Computed values

crystal & system & functional & remark & stable defect charge state q from VBM to CBM of Ge [e] \\
\hline
interstitial H near the interface of pseudomorphic Ge on Si(001) & 6.8 Å into Si from interface 1, 2 Si bonds at q = +1, 1 Si bonds at q = -1 & HSE06 & one site in one model; shallow levels aren't counted & -1 \\